First-principles data

Task: estimate the DFT-PBE result for Ca1 O6 Sr1 Ta2 (space group #123).
Answer: formation energy -2.90 eV/atom

Q: What does DFT (r2SCAN) give for Ca1 O2 Zn1 (space group #166)?
A: The formation energy is -2.31 eV/atom.

Q: What does SevenNet-l3i5 (machine-learned potential) give for Si1 Sn1 (space group #166)?
A: The formation energy is 0.18 eV/atom.

Q: What does PET-OMat-S (machine-learned potential) give for Mn2CdZn (space group P4/mmm)?
A: The formation energy is 0.16 eV/atom.

Q: What does DFT-PBE give for HfZrVN3 (space group P-3m1) (P-3m1 order with 33% unlike pairs)?
A: The formation energy is -1.45 eV/atom.

Q: What does PET-OMAD-S (machine-learned potential) give for Pb4 Se1 Te3 (space group #166)?
A: The formation energy is -0.41 eV/atom.

Task: estimate the PET-OMat-S (machine-learned potential) result for C5 Ge1 Si4 Sn2 (space group #6).
Answer: formation energy 0.28 eV/atom

Task: estimate the DFT (r2SCAN) result for Sb2 V1 W1 (space group #164) (remark: doubtful: it includes the strain energy of another functional's geometry).
Answer: formation energy 0.27 eV/atom

Task: estimate the DFT (r2SCAN) result for Al1 Ga2 In3 Sb6 (space group #156) (P3m1-ordered, unlike-pair fraction 12%) (remark: doubtful: it includes the strain energy of another functional's geometry).
Answer: formation energy -0.22 eV/atom

Q: What does DFT-PBE give for Fe1 Mn1 P1 (space group #129)?
A: The formation energy is -0.53 eV/atom.

Task: estimate the DFT (LDA) result for Ga3 In1 Se2 Te2 (space group #156).
Answer: formation energy -0.39 eV/atom

Task: estimate the DFT-PBEsol result for Hf1 O4 Sn1 (space group #166).
Answer: formation energy -2.51 eV/atom

Task: estimate the DFT-PBE result for Mg4 O5 Zn1 (space group #12).
Answer: formation energy -2.45 eV/atom

Task: estimate the revTPSS result for Mo1 O9 Te1 W1 (space group #10) (remark: doubtful: it includes the strain energy of another functional's geometry).
Answer: formation energy -1.49 eV/atom

Task: estimate the DFT-PBEsol result for CuGaSTe (space group Aem2).
Answer: formation energy -0.35 eV/atom

Task: estimate the MACE-MPA-0 (machine-learned potential) result for Hg3 In1 O2 (space group #51).
Answer: formation energy -0.34 eV/atom

Task: estimate the PBE+U result for Ag3Co3CrO8 (space group R-3m).
Answer: formation energy -1.10 eV/atom

Q: What does DFT-PBE give for La1 Nb2 O8 Sc1 (space group #82)?
A: The formation energy is -3.07 eV/atom.

Task: estimate the DFT-PBE result for Hf1 O5 W1 (space group #26) (remark: doubtful: it includes the strain energy of another functional's geometry).
Answer: formation energy -2.59 eV/atom

Q: What does PET-OMat-S (machine-learned potential) give for C1 N2 Ta1 W2 (space group #38)?
A: The formation energy is -0.45 eV/atom.

Q: What does PET-MAD-S 1.6+D3(BJ) (machine-learned potential) give for Ag1 Al1 S1 Se1 (space group #9)?
A: The formation energy is -0.84 eV/atom.

Q: What does r2SCAN+rVV10 give for B2 N1 Sb1 (space group #187)?
A: The formation energy is 1.60 eV/atom.

Task: estimate the DFT-PBE result for Cl1 Si2 Y3 (space group #164) (remark: doubtful: it includes the strain energy of another functional's geometry).
Answer: formation energy -1.03 eV/atom

Q: What does DFT-PBE give for As1 Cd1 Ge1 N1 (space group #156)?
A: The formation energy is 0.14 eV/atom.